Relaxed structures from a DFT study of these cases:
- interstitial He in Ti (P63/mmc)
- a neutral Ti vacancy in Ti (P63/mmc)
- He trapped at a vacancy in Ti (P63/mmc)
- He migration by the interstitial mechanism in Ti (P63/mmc)

They can include metastable forms, forms that only their symmetry keeps from distorting, and reference structures, such as a clean host or a free molecule. Many lattices were held, and may come from another functional. Learned potentials proposed many of the starting structures, and made any amorphous part.

A supercell (1 He and 96 Ti atoms), relaxed in r2SCAN:
97
Lattice="11.7438 0 0 -5.8719 10.1705 0 0 0 13.9178" pbc="T T T"
Ti 0.032 1.677 1.092
Ti 8.775 1.676 1.092
Ti 1.48 4.248 1.141
Ti 4.402 4.232 1.145
Ti 7.325 4.244 1.142
Ti -1.471 4.275 1.092
Ti 2.928 6.785 1.146
Ti 5.876 6.783 1.145
Ti 4.403 9.306 1.141
Ti 2.931 1.694 1.156
Ti 5.873 1.692 1.156
Ti -2.935 6.779 1.157
Ti -0.007 6.78 1.158
Ti -4.405 9.328 1.156
Ti -1.471 9.324 1.153
Ti 1.465 9.327 1.157
Ti 10.278 0.695 3.477
Ti 1.467 0.848 3.475
Ti 4.404 0.847 3.474
Ti 7.343 0.85 3.475
He -1.467 2.542 3.469
Ti 2.948 3.407 3.476
Ti 5.859 3.407 3.476
Ti 0.132 3.466 3.477
Ti 8.677 3.464 3.477
Ti -1.469 5.928 3.476
Ti 1.489 5.936 3.476
Ti 4.403 5.933 3.476
Ti 7.319 5.932 3.476
Ti -2.936 8.473 3.475
Ti -0.001 8.476 3.475
Ti 2.946 8.457 3.476
Ti 5.864 8.455 3.476
Ti 2.931 1.694 5.794
Ti 5.873 1.692 5.793
Ti 1.481 4.249 5.812
Ti 4.403 4.232 5.807
Ti 7.324 4.245 5.812
Ti -2.935 6.779 5.794
Ti -0.006 6.78 5.793
Ti 2.929 6.785 5.806
Ti 5.876 6.784 5.807
Ti -4.405 9.328 5.794
Ti -1.471 9.324 5.795
Ti 1.465 9.327 5.793
Ti 4.403 9.305 5.811
Ti 0.031 1.678 5.858
Ti 8.776 1.677 5.858
Ti -1.471 4.273 5.859
Ti 1.484 0.838 8.129
Ti 4.404 0.849 8.114
Ti 7.326 0.839 8.129
Ti 10.278 0.847 8.123
Ti 0.001 3.389 8.124
Ti 2.937 3.384 8.121
Ti 5.872 3.383 8.12
Ti 8.809 3.388 8.125
Ti -1.467 5.948 8.13
Ti 1.463 5.937 8.121
Ti 4.403 5.933 8.112
Ti 7.345 5.933 8.121
Ti -2.938 8.472 8.114
Ti 0.001 8.474 8.114
Ti 2.931 8.479 8.12
Ti 5.878 8.477 8.121
Ti -0.003 1.697 10.435
Ti 2.94 1.697 10.434
Ti 5.863 1.697 10.434
Ti 8.807 1.694 10.435
Ti -1.47 4.236 10.435
Ti 1.463 4.238 10.435
Ti 4.403 4.243 10.435
Ti 7.34 4.235 10.435
Ti -2.943 6.785 10.435
Ti 0.001 6.787 10.434
Ti 2.938 6.779 10.435
Ti 5.867 6.777 10.435
Ti -4.404 9.318 10.434
Ti -1.471 9.323 10.434
Ti 1.462 9.317 10.434
Ti 4.402 9.326 10.435
Ti 1.484 0.837 12.739
Ti 7.325 0.838 12.739
Ti 10.277 0.846 12.747
Ti 0.001 3.389 12.747
Ti 2.936 3.384 12.749
Ti 5.872 3.384 12.749
Ti 8.809 3.388 12.747
Ti -1.468 5.948 12.74
Ti 1.462 5.936 12.75
Ti 7.345 5.932 12.75
Ti 2.931 8.479 12.749
Ti 5.878 8.477 12.749
Ti 4.404 0.85 12.753
Ti 4.402 5.933 12.758
Ti -2.939 8.472 12.753
Ti 0.001 8.474 12.754

A supercell (1 He and 96 Ti atoms), relaxed in r2SCAN:
97
Lattice="11.7438 0 0 -5.8719 10.1705 0 0 0 13.9178" pbc="T T T"
Ti -0.004 1.693 0.936
Ti 2.938 1.684 1.142
Ti 5.87 1.695 1.149
Ti 8.802 1.683 1.143
Ti -1.461 4.248 1.144
Ti 1.457 4.247 1.144
Ti -2.936 6.783 1.149
Ti 2.931 6.782 1.148
Ti -4.394 9.328 1.143
Ti 4.387 9.327 1.142
Ti 4.396 4.236 1.162
Ti 7.345 4.236 1.161
Ti -0.003 6.784 1.157
Ti 5.87 6.79 1.163
Ti -1.469 9.324 1.156
Ti 1.463 9.322 1.156
He 0.002 1.696 2.812
Ti 4.42 0.862 3.477
Ti 7.33 0.86 3.476
Ti 2.928 3.381 3.488
Ti 5.875 3.39 3.481
Ti 8.821 3.383 3.489
Ti -1.485 5.935 3.477
Ti 1.488 5.937 3.476
Ti 4.402 5.935 3.481
Ti 7.343 5.933 3.481
Ti -2.939 8.457 3.476
Ti 0.001 8.475 3.477
Ti 2.942 8.456 3.476
Ti 5.874 8.492 3.488
Ti 1.608 0.772 3.57
Ti 10.146 0.771 3.572
Ti 0.001 3.542 3.574
Ti 0.002 1.693 5.812
Ti 2.962 1.703 5.825
Ti 5.872 1.69 5.809
Ti 8.782 1.704 5.823
Ti 4.405 4.241 5.797
Ti 7.339 4.24 5.799
Ti -1.488 4.256 5.825
Ti 1.487 4.258 5.823
Ti -2.93 6.786 5.81
Ti -0.001 6.772 5.782
Ti 2.927 6.785 5.811
Ti 5.871 6.78 5.797
Ti -4.398 9.299 5.823
Ti -1.476 9.329 5.781
Ti 1.474 9.328 5.781
Ti 4.393 9.296 5.824
Ti 4.409 0.837 8.124
Ti 7.339 0.838 8.123
Ti 1.461 0.852 8.131
Ti 10.285 0.853 8.13
Ti 0.002 3.379 8.13
Ti 2.949 3.398 8.126
Ti 5.872 3.391 8.118
Ti 8.796 3.397 8.127
Ti -1.461 5.939 8.124
Ti 1.459 5.939 8.124
Ti 4.407 5.932 8.118
Ti 7.339 5.933 8.118
Ti -2.925 8.479 8.124
Ti 0.001 8.474 8.108
Ti 2.926 8.479 8.125
Ti 5.872 8.462 8.124
Ti -0.003 1.697 10.418
Ti 2.941 1.701 10.426
Ti 5.871 1.701 10.43
Ti 8.799 1.7 10.427
Ti -1.475 4.241 10.427
Ti 1.472 4.241 10.427
Ti 4.405 4.24 10.442
Ti 7.336 4.241 10.442
Ti -2.941 6.779 10.431
Ti -0.002 6.783 10.439
Ti 2.937 6.779 10.431
Ti 5.87 6.78 10.442
Ti -4.406 9.316 10.427
Ti -1.468 9.323 10.439
Ti 1.464 9.324 10.438
Ti 4.402 9.317 10.426
Ti 1.5 0.83 12.724
Ti 4.413 0.849 12.748
Ti 7.331 0.849 12.748
Ti 10.243 0.829 12.724
Ti 0 3.426 12.727
Ti -1.475 5.939 12.749
Ti 1.473 5.938 12.748
Ti -2.933 8.467 12.749
Ti 2.932 8.467 12.747
Ti 2.929 3.387 12.757
Ti 5.872 3.39 12.759
Ti 8.815 3.386 12.756
Ti 4.404 5.934 12.759
Ti 7.34 5.934 12.76
Ti 0 8.475 12.755
Ti 5.871 8.485 12.757

A supercell (1 He and 95 Ti atoms), relaxed in r2SCAN:
96
Lattice="11.7438 0 0 -5.8719 10.1705 0 0 0 13.9178" pbc="T T T"
He 10.708 1.103 1.028
Ti 2.908 1.732 1.16
Ti 5.859 1.696 1.159
Ti 8.76 1.789 1.181
Ti 1.485 4.193 1.16
Ti 4.373 4.221 1.158
Ti 7.326 4.245 1.161
Ti -1.52 4.266 1.158
Ti -2.92 6.789 1.16
Ti 0.005 6.762 1.159
Ti 2.932 6.77 1.159
Ti 5.872 6.772 1.16
Ti 4.461 9.239 1.182
Ti -4.404 9.266 1.159
Ti -1.478 9.334 1.159
Ti 1.518 9.348 1.159
Ti 1.459 0.844 3.448
Ti -0.006 3.382 3.448
Ti 4.388 0.851 3.473
Ti 7.333 0.867 3.481
Ti 2.925 3.381 3.503
Ti 5.867 3.396 3.472
Ti 8.803 3.394 3.504
Ti -1.461 5.931 3.49
Ti 1.47 5.914 3.473
Ti 4.412 5.922 3.471
Ti 7.348 5.934 3.478
Ti -2.933 8.477 3.491
Ti 0.016 8.48 3.456
Ti 2.954 8.456 3.482
Ti 5.875 8.47 3.502
Ti 10.233 0.823 3.606
Ti 0.018 1.707 5.729
Ti 2.923 1.673 5.798
Ti 5.858 1.698 5.796
Ti 8.794 1.699 5.827
Ti -1.458 4.227 5.797
Ti 1.441 4.237 5.799
Ti 4.396 4.234 5.8
Ti 7.327 4.244 5.797
Ti -2.942 6.775 5.802
Ti 0.006 6.798 5.793
Ti 2.934 6.768 5.796
Ti 5.872 6.771 5.796
Ti -4.406 9.339 5.797
Ti -1.447 9.318 5.793
Ti 1.474 9.324 5.787
Ti 4.402 9.312 5.829
Ti 4.397 0.842 8.118
Ti 7.331 0.832 8.118
Ti 1.444 0.852 8.115
Ti 10.297 0.858 8.116
Ti -0.006 3.366 8.116
Ti 2.936 3.387 8.116
Ti 5.877 3.385 8.117
Ti 8.798 3.411 8.119
Ti -1.452 5.933 8.118
Ti 1.465 5.927 8.118
Ti 4.407 5.936 8.116
Ti 7.338 5.93 8.118
Ti -2.926 8.484 8.117
Ti 0.006 8.476 8.12
Ti 2.922 8.472 8.119
Ti 5.886 8.455 8.119
Ti 2.928 1.679 10.435
Ti 5.864 1.7 10.439
Ti 8.798 1.702 10.418
Ti -1.456 4.23 10.438
Ti 1.448 4.241 10.434
Ti 4.399 4.236 10.433
Ti 7.331 4.246 10.44
Ti -2.94 6.777 10.433
Ti 0.008 6.798 10.445
Ti 2.937 6.773 10.44
Ti 5.875 6.773 10.441
Ti -4.403 9.338 10.438
Ti -1.448 9.32 10.446
Ti 4.406 9.315 10.418
Ti 0.019 1.708 10.507
Ti 1.476 9.327 10.453
Ti 10.235 0.824 12.632
Ti 2.93 3.386 12.732
Ti 8.806 3.393 12.736
Ti -1.46 5.935 12.748
Ti -2.93 8.476 12.748
Ti 5.877 8.473 12.738
Ti 1.478 0.849 12.774
Ti 4.396 0.856 12.763
Ti 7.345 0.875 12.757
Ti 0.006 3.397 12.774
Ti 5.87 3.4 12.759
Ti 1.476 5.918 12.764
Ti 4.416 5.923 12.76
Ti 7.352 5.937 12.758
Ti 0.021 8.484 12.783
Ti 2.967 8.463 12.759

A supercell (1 He and 95 Ti atoms), relaxed in r2SCAN:
96
Lattice="11.7438 0 0 -5.8719 10.1705 0 0 0 13.9178" pbc="T T T"
Ti -1.545 4.271 1.13
Ti 1.542 4.27 1.13
Ti 2.969 1.749 1.151
Ti 5.87 1.689 1.16
Ti 8.768 1.751 1.15
Ti 4.406 4.24 1.164
Ti 7.333 4.241 1.163
Ti -2.926 6.799 1.159
Ti -0.001 6.751 1.157
Ti 2.922 6.799 1.159
Ti 5.87 6.799 1.169
Ti -4.435 9.288 1.152
Ti -1.499 9.347 1.165
Ti 1.497 9.347 1.165
Ti 4.432 9.285 1.151
He -0.004 1.928 2.057
Ti 0.004 3.371 3.408
Ti 0.003 8.46 3.45
Ti 1.535 0.799 3.514
Ti 10.22 0.802 3.508
Ti 4.412 0.852 3.487
Ti 7.338 0.852 3.487
Ti 2.947 3.379 3.508
Ti 5.875 3.389 3.484
Ti 8.8 3.38 3.508
Ti -1.464 5.911 3.486
Ti 1.469 5.911 3.485
Ti 4.404 5.923 3.478
Ti 7.342 5.921 3.479
Ti -2.945 8.457 3.488
Ti 2.949 8.46 3.488
Ti 5.874 8.479 3.507
Ti -0.001 1.693 5.71
Ti 2.94 1.677 5.817
Ti 5.871 1.694 5.809
Ti 8.803 1.676 5.815
Ti -1.444 4.22 5.788
Ti 1.443 4.222 5.789
Ti 4.403 4.237 5.803
Ti 7.339 4.236 5.804
Ti -2.937 6.762 5.804
Ti -0.002 6.79 5.795
Ti 2.935 6.764 5.804
Ti 5.87 6.772 5.799
Ti -4.402 9.316 5.819
Ti -1.459 9.312 5.787
Ti 1.454 9.312 5.789
Ti 4.398 9.317 5.817
Ti 4.402 0.834 8.129
Ti 7.345 0.836 8.129
Ti 1.443 0.856 8.14
Ti 10.302 0.857 8.139
Ti 0 3.357 8.121
Ti 2.943 3.394 8.122
Ti 5.871 3.386 8.122
Ti 8.802 3.394 8.122
Ti -1.46 5.922 8.122
Ti 1.461 5.923 8.121
Ti 4.408 5.931 8.124
Ti 7.335 5.933 8.124
Ti -2.924 8.475 8.124
Ti -0.001 8.473 8.116
Ti 2.925 8.476 8.123
Ti 5.871 8.456 8.132
Ti 2.918 1.685 10.443
Ti 5.87 1.707 10.444
Ti 8.822 1.684 10.443
Ti -1.449 4.234 10.436
Ti 1.446 4.234 10.435
Ti 4.401 4.242 10.441
Ti 7.337 4.242 10.44
Ti -2.948 6.778 10.441
Ti -0.003 6.801 10.44
Ti 2.944 6.779 10.44
Ti 5.869 6.778 10.448
Ti -4.4 9.344 10.442
Ti -1.456 9.316 10.446
Ti 1.45 9.316 10.445
Ti 4.395 9.346 10.442
Ti -0.004 1.695 10.547
Ti 2.939 3.396 12.733
Ti 8.805 3.396 12.731
Ti -1.467 5.943 12.748
Ti 1.468 5.942 12.747
Ti 5.872 8.477 12.736
Ti 1.459 0.856 12.822
Ti 4.401 0.85 12.755
Ti 7.344 0.851 12.755
Ti 10.284 0.857 12.823
Ti 0 3.394 12.808
Ti 5.872 3.398 12.764
Ti 4.404 5.936 12.774
Ti 7.338 5.935 12.773
Ti -2.937 8.486 12.755
Ti 0 8.484 12.789
Ti 2.937 8.486 12.754

A supercell (1 He and 95 Ti atoms), relaxed in r2SCAN:
96
Lattice="11.7438 0 0 -5.8719 10.1705 0 0 0 13.9178" pbc="T T T"
Ti -1.572 4.229 1.114
Ti 1.565 4.228 1.112
Ti 2.984 1.723 1.162
Ti 5.87 1.677 1.158
Ti 8.758 1.724 1.161
Ti 4.406 4.242 1.16
Ti 7.332 4.243 1.159
Ti -0.002 6.722 1.159
Ti -2.942 6.788 1.16
Ti 2.937 6.788 1.16
Ti 5.87 6.811 1.161
Ti -4.45 9.323 1.16
Ti -1.487 9.328 1.162
Ti 1.485 9.327 1.162
Ti 4.45 9.323 1.16
He -0.004 2.87 1.444
Ti 1.48 0.829 3.475
Ti 4.407 0.839 3.489
Ti 7.338 0.838 3.489
Ti 10.266 0.828 3.474
Ti 2.937 3.384 3.5
Ti 5.872 3.377 3.479
Ti 8.804 3.385 3.501
Ti -1.491 5.906 3.48
Ti 1.491 5.906 3.478
Ti 4.415 5.927 3.48
Ti 7.328 5.927 3.482
Ti 0.001 8.448 3.454
Ti -2.949 8.471 3.476
Ti 2.952 8.472 3.476
Ti 5.872 8.48 3.505
Ti 0 3.433 3.592
Ti 0 1.674 5.728
Ti 2.926 1.682 5.801
Ti 5.871 1.697 5.806
Ti 8.816 1.682 5.801
Ti -1.476 4.236 5.814
Ti 1.472 4.236 5.814
Ti 4.411 4.237 5.795
Ti 7.329 4.237 5.796
Ti -2.944 6.779 5.8
Ti -0.002 6.769 5.783
Ti 2.94 6.779 5.799
Ti 5.869 6.782 5.806
Ti -4.397 9.331 5.806
Ti -1.458 9.305 5.789
Ti 1.454 9.305 5.791
Ti 4.393 9.331 5.806
Ti 4.4 0.832 8.122
Ti 7.346 0.832 8.121
Ti 1.451 0.864 8.124
Ti 10.295 0.864 8.124
Ti 0 3.363 8.124
Ti 2.96 3.387 8.118
Ti 5.871 3.392 8.12
Ti 8.784 3.387 8.118
Ti -1.462 5.944 8.12
Ti 1.461 5.945 8.119
Ti 4.4 5.928 8.122
Ti 7.343 5.929 8.121
Ti -2.935 8.481 8.12
Ti 0 8.468 8.115
Ti 2.936 8.482 8.12
Ti 5.872 8.473 8.125
Ti 2.919 1.69 10.441
Ti 5.872 1.704 10.437
Ti 8.823 1.688 10.441
Ti -1.479 4.245 10.406
Ti 1.475 4.245 10.405
Ti 4.41 4.243 10.441
Ti 7.329 4.244 10.44
Ti -2.95 6.79 10.44
Ti -0.002 6.778 10.448
Ti 2.944 6.79 10.44
Ti 5.869 6.786 10.439
Ti -4.393 9.346 10.441
Ti -1.456 9.308 10.444
Ti 1.452 9.309 10.444
Ti 4.389 9.347 10.44
Ti -0.002 1.672 10.51
Ti -0.001 3.437 12.641
Ti 4.402 0.844 12.748
Ti 7.345 0.843 12.748
Ti 2.943 3.389 12.733
Ti 8.8 3.389 12.732
Ti 5.872 8.49 12.734
Ti 1.462 0.862 12.798
Ti 10.284 0.863 12.799
Ti 5.871 3.387 12.76
Ti -1.489 5.933 12.752
Ti 1.49 5.933 12.752
Ti 4.411 5.935 12.769
Ti 7.332 5.935 12.768
Ti -2.948 8.489 12.765
Ti 0.002 8.461 12.782
Ti 2.951 8.489 12.764
